Simulation summary

Compound, Symmetry, System, Functional, Remark, Result
V2CO, P63/mmc, -, DFT (PBEsol), -, density of states within about 0.2 eV of the Fermi energy 0.614 states/eV per atom
TiSTe, P2/m, -, DFT (PBEsol), -, density of states within about 0.2 eV of the Fermi energy 0.357 states/eV per atom
BC8 germanium, -, -, DFT (r2SCAN), -, density of states within about 0.2 eV of the Fermi energy 0.170 states/eV per atom
LaIr3Ni2, P6/mmm, -, N12, -, density of states within about 0.2 eV of the Fermi energy 0.876 states/eV per atom; G_VRH 88.50 GPa; Young's modulus (Voigt–Reuss–Hill average) 232.5 GPa; elastic stiffness coefficient c11 316.6 GPa; elastic stiffness coefficient c12 169.9 GPa; elastic stiffness coefficient c13 137.7 GPa
Ni4AgSn2Sb, I4/mmm, -, SOGGA11, -, density of states within about 0.2 eV of the Fermi energy 0.753 states/eV per atom
Ga5Bi2AsSb2, I-4m2, -, MS1, -, density of states within about 0.2 eV of the Fermi energy 0.032 states/eV per atom
NiAuAg3In, P-6m2, using the NiAuCu3In cell parameters, WC, -, density of states within about 0.2 eV of the Fermi energy 0.332 states/eV per atom
AgAuBi8, C222, -, MS2, doubtful, density of states within about 0.2 eV of the Fermi energy 0.396 states/eV per atom